We ran TM on B substituting for N (site 2 of 2) in Ta2N (P-31m) (1 in 9) and found that its DOS near EF (about ±0.4 eV) is 0.315 states/eV per atom. When the (100) surface of MgPb4S4Se (Imm2) (4.1 Å film) is calculated with HSE06, the computed Eg (direct) is 2.492 eV. When rhombohedral Cd8Zn8SeO15 (No. 160) is calculated with LMBJ, the largest local magnetic moment (spin contribution) is 0.000 μB. When the (110) surface of Ti2Pt2InBi (I-42d) (6.6 Å film) is calculated with r2SCAN, the computed band gap is 0.00 eV. When La3Bi2Se (P-3m1) is calculated with PBEsol, the bulk elastic modulus is 59 GPa. When indium at the bismuth position (In(Bi)) in tetragonal LaCu2BiO2Se2 (No. 99) (1 in 4) is calculated with PBEsol, the computed largest spacing between adjacent energy levels near the Fermi level is 0.322 eV and the computed HOMO-LUMO energy gap ΔEHL is 0.322 eV. When CaPt2In7 (I4/mmm) is calculated with r2SCAN+SOC, the DOS near EF (about ±0.4 eV) is 0.339 states/eV per atom. When a (110)-cut slab of NbNi2Sn (about 11 Å thick, with Pb for the outermost Sn) is calculated with PBEsol, the work function is 4.40 eV. We ran HSE06 on calcium at the barium position (Ca(Ba)) in monoclinic BaYMnS4 (No. 11) (1 in 4) (remark: doubtful: it includes the strain energy of another functional's geometry) and found that its substitution energy is 0.84 eV. We ran r2SCAN on Cs2NaTiF6 (Fm-3m) and found that its E_f is -3.32 eV per atom. When niobium at the hafnium position (Nb(Hf)) (site 2 of 3) in monoclinic ordered Hf0.75Zr0.25S1.75Se0.25 (No. 6) (1 in 6) is calculated with HSE06+D3(BJ) (remark: doubtful: it includes the strain energy of another functional's geometry), the substitution energy is 2.66 eV. When the rhombohedral ZnAlPS(11-20) surface (No. 160) (13.4 Å film) is calculated with HSE06, the mean distance to the closest neighbouring atom is 2.308 Å, the film thickness measured between the outermost atomic centers is 12.01 Å and the minimum distance between any two atoms is 2.227 Å. We ran HSE12s on the monoclinic Pt2Ni5Ga2(100) surface (No. 12) (10.5 Å film) and found that its DOS near EF (about ±0.2 eV) is 0.513 states/eV per atom. When the monoclinic Na3VBr6(100) surface (No. 5) (10.1 Å film) is calculated with r2SCAN, the net magnetic moment μ is 0.20 μB per atom. We ran r2SCAN on orthorhombic Zr2CuAl5 (No. 55) and found that its cell parameter a is 5.721 Å, its cell length b is 11.39 Å and its cell parameter along the c axis is 4.065 Å. We ran optB86b-vdW on S substituting for N (next to 3 Mo and 3 Ru) in TiMo2RuN4 (P-3m1) (1 in 16) and found that its DOS near EF (about ±0.4 eV) is 0.621 states/eV per atom. We ran r2SCAN on hafnium at the calcium position (Hf(Ca)) in monoclinic Ca2YPt9 (No. 12) (1 in 6) and found that its DOS near EF (about ±0.4 eV) is 0.621 states/eV per atom. We ran r2SCAN on the orthorhombic Pt3Sb2(010) surface (No. 72) (11.0 Å film) and found that its mean distance to the closest neighbouring atom is 2.630 Å, its film thickness measured between the outermost atomic centers is 9.101 Å and its minimum distance between any two atoms is 2.596 Å. When orthorhombic Ti6InBi (No. 38) is calculated with SCAN, the DOS near EF (about ±0.4 eV) is 1.214 states/eV per atom. When ruthenium at the cobalt position (Ru(Co)) (site 1 of 3) in rhombohedral Co3NiAl3 (No. 160) (16.7% Ru) is calculated with PBEsol (remark: doubtful), the total spin moment per cell is 6.26 μB. We ran r2SCAN on neutral copper at an interstitial site (Cu(i)) in rhombohedral CsRhSe2 (No. 160) (28-atom cell, from the pure elements) and found that its E_f is 1.84 eV. We ran r2SCAN+rVV10 on a neutral missing cobalt atom (v(Co)) in rhombohedral Y2CoNiO6 (No. 148) (40-atom cell, from the pure elements) (remark: doubtful: it includes the strain energy of another functional's geometry) and found that its E_f is 3.61 eV. When the tetragonal Y3ScAg2(101) surface (No. 123) (6.8 Å film) is calculated with r2SCAN+D3(BJ)-ATM, the computed band gap is 0.00 eV. When a neutral ruthenium interstitial (Ru(i)) in tetragonal LaRuIn5 (No. 123) (28-atom cell) is calculated with r2SCAN+SOC, the DOS near EF (about ±0.4 eV) is 0.457 states/eV per atom.